According to GGA-PBEsol, Al2GaScN4 (Cmmm) (+2.4% strain along [100], no Poisson relaxation) has an energy relative to the unstrained cell of 7.526 meV/atom and a uniaxial stress, positive in tension of 10.60 GPa.

According to GGA-PBEsol, Zn3Be3S5Se (P3m1) (-2% isotropic strain within the (0001) plane) has a lowest optical phonon at the zone centre (negative if imaginary) of 45.73 cm⁻¹, a mean electronic relative permittivity of 5.985, a long-wavelength refractive index (mean over directions) of 2.446 and a birefringence (extraordinary less ordinary index) of 0.069.

At the r²SCAN0 level, hexagonal lanthanum oxide (uniaxially strained by +0.75% along [1-100]) shows a calculated smallest direct gap of 6.494 eV, an energy relative to the unstrained cell of 0.258 meV/atom and a uniaxial stress, positive in tension of 0.856 GPa. In experiments on La2O3 (C-form, Ia-3), the optical gap is 5.6 eV (film, onset of strong absorption, UV absorption edge).

At the r²SCAN level, NaKPH (P3m1) shows a formation energy of -0.42 eV per atom.

At the GGA-PBEsol level, Rh2LaB2N (I4/mmm) shows a resistivity at 300 K of 10.2 μΩ cm.

At the r²SCANh level, In2Al3As2Sb3 (R3m) shows a calculated smallest direct gap of 1.079 eV.

At the SCAN+rVV10 level, CdHg2Mn2O5 (R3m) shows a density of states within about 0.2 eV of the Fermi level of 0.172 states/eV per atom, a spin polarisation near the Fermi level of 56.86 % and a largest spin moment on one atom of 4.331 μB.

At the optPBE-vdW level, Y3In2Sc2N7 (R3m) shows a mean electron effective mass of 0.47 electron masses.

At the GGA-PBEsol level, V6CN5 (Amm2) (keeping the Ta6CN5 lattice) shows a resistivity at 300 K of 42.3 μΩ cm.

According to r²SCAN, MgBaS2 (Pnma) has a mean electron effective mass of 0.50 electron masses.

According to GGA-PBEsol, InSc6N7 (I4/mmm) has a formation energy of -1.73 eV per atom.

According to optPBE-vdW, Bi2STeF2 (P3m1) (remark: without LO-TO splitting) has a highest zone-center phonon frequency of 253 cm⁻¹.

According to MS1, PtBaSeO6 (P312) has a formation energy of -1.33 eV per atom.

At the GGA-PBEsol level, LiCuH (P4/mmm) shows a volume of 9.2 Å³ per atom.

According to MACE-MPA-0 (machine-learned potential), VAl3Fe6Si2 (Cmmm) has a shear modulus (Hill average) of 120.3 GPa, a Young's modulus (Hill average) of 302.0 GPa, a highest zone-centre vibration of the computed cell of 347.1 cm⁻¹, an energy of mixing from Fe2AlSi and Fe2AlV in the P4/mmm structure of -27.55 meV/atom, a Poisson's ratio (Hill average) of 0.255 and a longitudinal speed of sound in a polycrystal of 7.523 km/s.

According to MACE-MPA-0 (machine-learned potential), AuFe4Nb (F-43m) (keeping the ZrFe4Au lattice) (remark: without LO-TO splitting) has a highest zone-center phonon frequency of 200 cm⁻¹.

At the DFT-LDA level, Mg3BN3 (P4/mmm) (remark: doubtful: it includes the strain energy of another functional's geometry) shows a formation energy of -1.06 eV per atom.

At the MS1 level, Zr4SnC2Se (P-6m2) shows a density of states within about 0.2 eV of the Fermi level of 0.353 states/eV per atom.

According to SevenNet-l3i5+D3(BJ) (machine-learned potential), Bi2Mg2Sr (I4/mmm) (+1% isotropic strain within the (001) plane) has a volume of 30.9 Å³ per atom.

According to GW (G0W0 from r²SCAN), SnZrCa2N4 (P2/m) (at 4 GPa) has a calculated band gap of 2.16 eV.

According to optB86b-vdW, PdNiP (P-62m) has a density of states within about 0.2 eV of the Fermi level of 0.651 states/eV per atom.

According to GGA-PBEsol, TiW3 (Pmm2) has a volume of 15.9 Å³ per atom.

At the HSE level, Ba2Hg (I4/mmm) shows a formation energy of -0.41 eV per atom.

According to HSE, RhTa (P4/mmm) (keeping the VRh lattice) has a density of states within about 0.2 eV of the Fermi level of 0.513 states/eV per atom and a mean Fermi velocity of 8.841 10⁵ m/s.